Computed values

r2SCAN meta-GGA run on niobium tungsten carbide (NbWC2) in Pmm2, No. 25, 1:1 superlattice finished: mean bond length at the Nb site for 6-fold coordination = 2.264 Å
DFT (PBEsol) run on barium copper oxide (Ba2CuO3) in Immm, No. 71 finished: ΔEf = -2.05 eV atom⁻¹
SOGGA run on tantalum titanium silicide (TaTiSi4) in P2/c, No. 13, 2:2 superlattice finished: near-Fermi-level density of states (DOS, window half-width ≈ 0.4 eV) = 0.281 states/eV per atom
PET-OMat-S (machine-learned potential) run on hafnium indium nitride (HfInN2) in P4/nmm, No. 129, 2:2 superlattice finished: ΔEf = -0.69 eV atom⁻¹
r2SCAN+SOC run on TaZn3 intermetallic in P-6m2, No. 187 finished: near-Fermi-level density of states (DOS, window half-width ≈ 0.4 eV) = 0.477 states/eV per atom
vdW-DF2 run on Ti2RuIr intermetallic in Fm-3m, No. 225 (remark: doubtful: it includes the strain energy of another functional's geometry) finished: ΔEf = -0.74 eV atom⁻¹
r2SCAN meta-GGA run on Al1 Co2 Ga1 Mn2 Pt2 in P-4m2, No. 115, 1:1 superlattice (remark: doubtful: it includes the strain energy of another functional's geometry) finished: ΔEf = -0.64 eV atom⁻¹
DFT (PBEsol) run on MoWCr2Ni2 in Pmma, 2 + 2 superlattice finished: ΔEf = 0.02 eV atom⁻¹